Simulation summary

formula	system	theory	remark	energy of solution per solute atom at the most favorable site with respect to gas-phase triplet O2 [eV]
single O atom inserted into amorphous Ru70Ta30	in one cell, at the most stable site, with nearby atoms Ta 2.10, Ta 2.16, Ta 2.16, Ta 2.18, Ru 2.28 Å away, without zero-point energy	PBEsol on rescaled r²SCAN geometries	not checked against measurements; a most stable site has a host atom moved to another place, and a lower one may have been missed; a learned potential made the glass	-2.86